crystal; symmetry; method; heat of formation [eV/atom]; expt.
Pt₃AlO₂; #164; DFT (r2SCAN); -1.42; -
Sb₂O₃ (antimony trioxide); #15; r2SCAN+U+rVV10; -1.39; Sb2O3 (phase not stated): formation enthalpy -168.4 kcal/mol, or -1.461 eV/atom (298 K)
Ag2HfGeO5; C2/m; DFT (r2SCAN); -1.83; -
Cr₄Si₃; #57; DFT (r2SCAN); -0.16; -
Rb₈C₂I₃Br₃; #166; DFT (r2SCAN); -1.31; -
Sc₂ZrSiP₂S₁₂; #2; r2SCAN+rVV10; -1.11; -
MgCuZn3; P3m1; DFT (r2SCAN); -0.13; -
Ba2Ag2WTe5; P1; DFT (r2SCAN); -0.88; -
KCN; Pmmn; DFT (r2SCAN); -0.38; KCN (Fm-3m): formation enthalpy -113 kJ/mol (298 K)
HfSnMoTe₆; #143; r2SCAN+rVV10; -0.45; -
Sr₅GeP₂; #19; DFT (r2SCAN); -1.00; -
MnFeB; #15; DFT (r2SCAN); -0.22; -